Computed values

clean Ni(111) single-crystal surface, ordered monolayer of the carboxylic acid C13H10O2 (R-COOH → RCOO* + ½ H2, R = biphenyl-4-yl), 3.85 molecules per nm², 2 per cell by BEEF-vdW on rev-vdW-DF2 geometries (remark: not checked against measurements; uncertain by about 0.2 μB) -> adsorption-induced change in the spin magnetic moment of the ferromagnetic slab 0.1 μB per molecule
bare Co(0001), ordered monolayer of the phosphonic acid C18H39O3P (R-PO(OH)2 → RPO3* + H2, R = octadecyl), 4.76 molecules per nm², 1 per cell by optB88-vdW on rev-vdW-DF2 geometries (remark: not checked against measurements; uncertain by about 0.2 μB) -> adsorption-induced change in the spin magnetic moment of the ferromagnetic slab 0.6 μB per molecule